Within PBEsol, SrCa3Sb4N4 in Cm is found to have an average volume per atom of 20.9 Å³ per atom.
Within PET-OMat-S (machine-learned potential), NbPdGa in P-6m2 is found to have an average volume per atom of 16.1 Å³ per atom.
Z phase (CrNTa) was studied in MACE-MPA-0 (machine-learned potential), where its average volume per atom equals 11.2 Å³ per atom.
CuGaIrPd in F-43m (+1% (001) biaxial strain) was studied in HSE06, where its average volume per atom equals 13.6 Å³ per atom.